NiPS (space group #198)
functional: r²SCAN
remark: metallic, and in good metals electrons carry most of the heat
B/G ratio: 1.72
longitudinal wave velocity: 6.69 km/s
shear-wave speed c_s: 3.83 km/s
Debye velocity: 4.25 km/s
Debye temperature θ_D: 523 K
κ_ph,min: 1.4 W/mK